Computed values

formula & symmetry & functional & worst-axis resistivity scaling figure of merit ρ$_{0}$ × λ [×10⁻¹⁶ Ω m²] \\
\hline
ZrTaGa2 & Pnma & r2SCAN meta-GGA & 29.6 \\